centrosymmetric orthorhombic (Pbcn) HfO2 with In dopants on 6.25% and Nb dopants on 6.25% of the metal sites (fully relaxed Hf28In2Nb2O64 supercell, one special quasi-random structure) was studied in r2SCAN+rVV10, where its mean Bader charge on In atoms equals 2.04 e, its mean Bader charge on Hf atoms equals 2.74 e, its mean Bader charge on Nb atoms equals 2.90 e and its mean Bader charge on O atoms equals -1.35 e.